Calculated properties

| compound | space group | system | method | remark | result | observed |
|---|---|---|---|---|---|---|
| rhombohedral cadmium nickel titanium oxide CdNiTi2O6 | R3 | - | PW91 | - | largest local magnetic moment (spin contribution) 1.549 μB | - |
| Si4H | - | sheet, with Br for the outermost H | DFT (PBE) | - | avg. NN distance r_NN 2.316 angstrom; thickness between the outermost atoms 14.71 angstrom; minimum distance d_min from a substitution site to any atom in the rest of the slab 2.244 angstrom | - |
| Ti3Nb2N5 | I4/mmm | - | DFT-LDA | - | near-Fermi-level density of states (DOS, window half-width ≈ 0.4 eV) 0.404 states/eV per atom | - |
| cubic MoSBr | F-43m | neutral Br vacancy, 24-atom simulation cell | DFT (PBE) | doubtful: the moment doesn't fit the electron count, so bands are partly filled on this k-mesh | total magnetization of the cell 0.665 μB; largest local magnetic moment (spin contribution) 0.162 μB | - |
| diamond-cubic germanium | - | - | DFT-LDA | - | polycrystalline longitudinal sound velocity 5.127 km/s; transverse sound velocity v_t of the polycrystalline aggregate 3.144 km/s; Debye temperature (elastic) 369.5 K | longitudinal speed of sound = 5400 m/s, transverse speed of sound = 3.1 km/s (293 K), Debye temperature = 378 K (diamond) |
| tetragonal STO (100) surface | - | t_film = 8.2 Å | rigid-ion Morse (force field) | doubtful | surface energy per unit area 1.62 J/m2 | - |
| tin hydride Sn3H | - | 2D form | DFT (PBEsol) | - | ionization potential 4.53 eV | - |
| tetragonal hafnium titanium nitride HfTiN2 | P4/mmm | - | SevenNet-l3i5 (machine-learned potential) | - | Debye temperature (elastic) 551.8 K | - |